crystal, symmetry, case, method, remark, result
ordered Hf0.25Zr0.75O2, C2/m, -, GGA-PBEsol, -, mean atomic volume 11 Å³/atom
SnSi2O6, C222, -, HSE06@PBE, -, calculated VBM–CBM gap 5.2 eV
CuAu-ordered In0.5Ga0.5P, -, -, SevenNet-0 (machine-learned potential), -, min. optical phonon freq. at Γ (imag. as negative) 86.10 cm⁻¹
GaBiO2Te, I4mm, -, r2SCAN meta-GGA, doubtful: it includes the strain energy of another functional's geometry, heat of formation -0.9 eV/atom
Ga2SiTe, P3m1, -, PBE+D4, -, mean atomic volume 25 Å³/atom
Mo2Ni, Fm-3m, -, GGA-PBE, -, DOS within ~0.2 eV of EF 1.324 states/eV per atom
ScTi2FeO6, R3, -, GGA-PBEsol, -, mass per unit volume 4.632 g cm⁻³; mean nearest-neighbor separation 1.955 Å; unit-cell edge length a 5.120 Å; length of lattice vector c 13.86 Å; mean Ti-site bond distance (CN = 6) 2.004 Å
As2S3, -, "sheet, -1% uniaxial strain in its plane, at right angles to a shortest lattice vector", HSE06@PBE, -, calculated minimum vertical band gap 3.175 eV